First-principles data

Si(100)-(2×1) with 0.5 ML OH and 0.5 ML H (one of each on every dimer, OH all on one side of the row), band of the Si-O stretch of O bonded to Hf and Si (mixed with the antisymmetric Hf-O stretch of O bonded to Hf and Si; the lower in wavenumber of 2 such; one mode per cell) at the reacting site after the step O-H* + O-HfCl3* → (O)2HfCl2* + HCl (earlier: HfCl4 binds at O-H and loses Cl as HCl), 1.2 nm² supercell | DFT (PBEsol) (remark: the product may have lower forms) | harmonic frequency 810 cm^-1
ordered Hf0.5Zr0.5O2 (Pc, no. 7), complex of a gallium-on-hafnium substitution and an yttrium-on-hafnium substitution (Ga_Hf–Y_Hf), polar orthorhombic phase, Hf and Zr in alternate (001) planes, charge -1, spin 1/2, about C1 symmetry, nucleus: O with 2 Hf at 2.05 to 2.14 Å and 1 Zr at 2.16 Å, 4.98 Å from the atom with the most spin | HSE06 hybrid DFT (remark: a lower, rearranged state exists) | smallest-magnitude principal value of the ¹⁷O hyperfine tensor 0.05 MHz | ¹⁷O HFC principal value A_ii (second largest in magnitude) -0.06 MHz | ¹⁷O HFC principal value A_ii (greatest in magnitude) -9.79 MHz | core contribution to the ¹⁷O Fermi contact term 2.71 MHz